{"compound": "elementary step CH₃CH₂CH₂CH₃* → CH₃CH₂CH₂CH₂* + H* on the Al/Cu-terminated η2-CuAl(001) surface, with cell axes ordered b < c < a", "method": "RPBE//rev-vdW-DF2", "remark": "the reactant is unbound in this method, so this means little", "activation energy from the adsorbed reactant [eV]": 1.60}
{"compound": "the reaction H2O2* → OOH* + H* on Rh(111) precovered with 3.0 PF3 per nm²", "system": "1.01 nm² cell", "method": "rev-vdW-DF2", "remark": "this method missed its lab check on clean surfaces' barriers; only an estimate, as no saddle converged; further bonds break past the saddle", "activation energy from the adsorbed reactant [eV]": 0.45}
{"compound": "reaction Ir(MeCp)(chd)* → Ir(chd)* + (MeCp)* on Ir(111) precovered with 5.6 NH per nm²", "system": "1.61 nm² cell, chd: 1,3-cyclohexadiene", "method": "optB88-vdW//rev-vdW-DF2", "remark": "the same calculation in rev-vdW-DF2 missed its lab check on clean surfaces' barriers; the layer has a lower arrangement that the search missed; the search may have missed a lower arrangement of the layer; DFT didn't follow the whole path", "activation energy from the adsorbed reactant [eV]": 1.84, "transition-state energy relative to the gas-phase reactant [eV]": 0.63}
{"compound": "Si₂Cl₆* → SiCl₂SiCl₃* + Cl* elementary reaction on Si-terminated CoSi₂ ((111) facet) with 2.7 ethylcyclopentadienyl groups per nm² preadsorbed", "system": "simulation cell of 1.49 nm² in the surface plane", "method": "optB88-vdW//rev-vdW-DF2", "remark": "the same calculation in rev-vdW-DF2 missed its lab check on clean surfaces' barriers; the barrier may be too high, as the path starts above the reactants' lowest state; the layer rearranges into a higher form than its reference, and a lower one may exist; the barrier may be too low, as DFT didn't follow the whole path", "activation energy from the adsorbed reactant [eV]": 1.58, "transition-state energy relative to the gas-phase reactant [eV]": 0.96}